{"compound": "Ni in fcc Ag: grain-boundary diffusion, Σ9 (221)[1-10] symmetric tilt", "method": "DFT (PBEsol)", "remark": "the same calculation in r2SCAN missed its lab check; may depend on the cell's width", "energy of the Ni_Ag–V_Ag pair relative to the most stable Ni state there [eV]": 0.53}